First-principles data

* InGaZnO4 [P2/m], F–F complex (F_O–F_i), Ga and Zn arranged in rows, defect charge +1, total spin 1/2, O position surrounded by 2 Ga and 2 Zn at an average distance of 1.99 Å, approximate point group C1: PBEsol on HSE06 geometries combined contribution of all fluorine atoms to the net spin magnetisation 0.02 electrons, combined contribution of all gallium atoms to the net spin magnetisation -0.01 electrons, combined contribution of all indium atoms to the net spin magnetisation 0.00 electrons, combined contribution of all oxygen atoms to the net spin magnetisation 0.94 electrons, combined contribution of all zinc atoms to the net spin magnetisation 0.05 electrons
* wurtzite GaN [P63mc], F on N's site next to a vacancy of Ga, charge +2, spin 3/2, about Cs symmetry: hybrid DFT (HSE06) (remark: a state with opposed spins is lower; the ground state is unsure) combined contribution of all fluorine atoms to the net spin magnetisation 0.01 electrons, combined contribution of all gallium atoms to the net spin magnetisation -0.03 electrons, combined contribution of all nitrogen atoms to the net spin magnetisation 3.02 electrons
* α-quartz SiO2 [P3221], P–F complex (P_Si–F_i), charge state +1, total spin 1/2, approximate point group C1: hybrid DFT (HSE06) (remark: HSE06, which gave the structure, may spread the hole too far) combined contribution of all fluorine atoms to the net spin magnetisation 0.01 electrons, combined contribution of all oxygen atoms to the net spin magnetisation 1.00 electrons, combined contribution of all phosphorus atoms to the net spin magnetisation 0.00 electrons, combined contribution of all silicon atoms to the net spin magnetisation -0.01 electrons
* monoclinic HfO2, F–H complex (F_O–H_i), S = 1/2 center of charge -1 and roughly C1 symmetry, on the O site coordinated by 3 Hf at 2.08 Å on average: PBEsol on HSE06 geometries (remark: this charge is never the stable one) combined contribution of all fluorine atoms to the net spin magnetisation 0.01 electrons, combined contribution of all hydrogen atoms to the net spin magnetisation 0.00 electrons, combined contribution of all hafnium atoms to the net spin magnetisation 0.63 electrons, combined contribution of all oxygen atoms to the net spin magnetisation 0.36 electrons
* HfSiO4 [I41/amd], F on the O site (F_O), 0 charge state, S = 1/2, symmetry close to Cs: PBEsol on HSE06 geometries (remark: this charge is never the stable one) combined contribution of all fluorine atoms to the net spin magnetisation 0.00 electrons, combined contribution of all hafnium atoms to the net spin magnetisation 0.06 electrons, combined contribution of all oxygen atoms to the net spin magnetisation 0.43 electrons, combined contribution of all silicon atoms to the net spin magnetisation 0.51 electrons
* Ge, vacancy–F complex (v_Ge–F_i), at the measured lattice, charge -2, spin 1/2, about C1 symmetry: hybrid DFT (HSE06) (remark: probably depends on the cell's size; sensitive to the k-mesh) combined contribution of all fluorine atoms to the net spin magnetisation 0.02 electrons, combined contribution of all germanium atoms to the net spin magnetisation 0.97 electrons
* rutile SnO2, F–vacancy complex (F_O–v_Sn), charge state -2, total spin 1/2, approximate point group C1: hybrid DFT (HSE06) combined contribution of all fluorine atoms to the net spin magnetisation 0.00 electrons, combined contribution of all oxygen atoms to the net spin magnetisation 1.01 electrons, combined contribution of all tin atoms to the net spin magnetisation -0.01 electrons
* Si, Pt–F complex (Pt_Si–F_i), 0 charge state, S = 1/2, symmetry close to Cs: r2SCAN on HSE06 geometries (remark: sensitive to the k-mesh) combined contribution of all fluorine atoms to the net spin magnetisation 0.00 electrons, combined contribution of all platinum atoms to the net spin magnetisation 0.19 electrons, combined contribution of all silicon atoms to the net spin magnetisation 0.81 electrons
* cubic Y2O3, F on the O site (F_O), charge state 0, total spin 1/2, approximate point group C1: DD-PBE0 on HSE06 geometries (remark: this charge is never the stable one) combined contribution of all fluorine atoms to the net spin magnetisation 0.01 electrons, combined contribution of all oxygen atoms to the net spin magnetisation 0.37 electrons, combined contribution of all yttrium atoms to the net spin magnetisation 0.62 electrons
* zincblende Si0.5Ge0.5, vacancy–F complex (v_Ge–F_i), ordered alloy, defect charge -1, spin state S = 1, approximate point group Cs: DD-PBE0 on HSE06 geometries combined contribution of all fluorine atoms to the net spin magnetisation 0.05 electrons, combined contribution of all germanium atoms to the net spin magnetisation 1.25 electrons, combined contribution of all silicon atoms to the net spin magnetisation 0.71 electrons
* beta-Ga2O3 [C2/m], F on O's site next to N on O's site, charge +1, spin 1/2, on the O site with 3 Ga at a mean 1.91 Å and the O site with 3 Ga at a mean 1.87 Å, about C1 symmetry: PBEsol on HSE06 geometries combined contribution of all fluorine atoms to the net spin magnetisation 0.00 electrons, combined contribution of all gallium atoms to the net spin magnetisation -0.01 electrons, combined contribution of all nitrogen atoms to the net spin magnetisation 0.80 electrons, combined contribution of all oxygen atoms to the net spin magnetisation 0.21 electrons
* ordered Hf0.5Zr0.5O2 [Pc], F on the O site (F_O), spin-1/2 center of approximate C1 symmetry in the 0 charge state, on the O site bonded to 1 Hf and 2 Zr (mean bond length 2.11 Å), polar o-phase, Hf and Zr ordered on alternate (001) planes: DD-PBE0 on HSE06 geometries combined contribution of all fluorine atoms to the net spin magnetisation 0.02 electrons, combined contribution of all hafnium atoms to the net spin magnetisation 0.12 electrons, combined contribution of all oxygen atoms to the net spin magnetisation 0.29 electrons, combined contribution of all zirconium atoms to the net spin magnetisation 0.58 electrons